CsLiF2 (P4/mmm) by DFT-PBE (remark: doubtful: the cell and its end members may not have kept one structure) => energy of mixing from LiF and CsF in the Fm-3m structure 485.2 meV/atom